DFT results

| crystal | symmetry | case | method | remark | result |
|---|---|---|---|---|---|
| triclinic AgAlCOCl<sub>4</sub> | #2 | - | r²SCAN+D3(BJ) | - | calculated bandgap 4.51 eV |
| cubic NaLiSe | #216 | - | r²SCAN+D3(BJ) | - | heat of formation -1.30 eV per atom |
| LaScO4 | Cm | - | HSE | - | cell parameter a 6.637 Å; unit-cell edge length b 3.810 Å; c 6.190 Å; volumetric mass density 5.307 g/cm³; mean nearest-neighbour distance 1.918 Å; average distance from Sc to its 8 nearest neighbors 2.317 Å |
| orthorhombic ordered Sn<sub>0.125</sub>Ge<sub>0.125</sub>Si<sub>0.75</sub> | #25 | at 1 GPa | r²SCAN | - | calculated bandgap 0.40 eV |
| tetragonal Ta<sub>2</sub>Cu<sub>2</sub>Si<sub>2</sub>AsP | #99 | - | PET-OMat-S (machine-learned potential) | - | lowest optical-branch frequency at the BZ center (negative for an imaginary mode) 59.59 cm-1 |
| tetragonal Sc<sub>2</sub>PtAg | #123 | on the lattice of Sc2NiAg | HSE12s | - | D(E) averaged from about 0.2 eV below to about 0.2 eV above E<sub>F</sub> 0.504 states/eV per atom; Fermi-surface average of v<sub>F</sub> 6.733 10⁵ m/s |
| tetragonal MoPd<sub>4</sub> | #87 | +2% biaxial strain in the (001) plane | MEAM (force field) | - | atomic volume 15.0 Å^3/atom |
| KLi2AsBr6 | R-3 | - | PET-OMat-S (machine-learned potential) | without LO-TO splitting | highest Γ-point phonon frequency 273 cm-1 |
| trigonal Pb<sub>2</sub>SnSTe<sub>2</sub> | #156 | at 6 GPa | LAK | - | atomic volume 29.8 Å^3/atom |
| rhombohedral BaLa<sub>2</sub>ZrO<sub>6</sub> | #146 | - | GGA-PBEsol | - | static ε<sub>r</sub> 20.2 |
| CaYAsS | R3m | on the lattice of CaYPS | rSCAN | - | calculated min. direct gap 1.294 eV |
| B3As2Sb | I-4m2 | +1% biaxial strain in the (001) plane | WC | - | elastic strain energy 2.338 meV per atom; avg. in-plane stress (+ = tension) 2.604 GPa |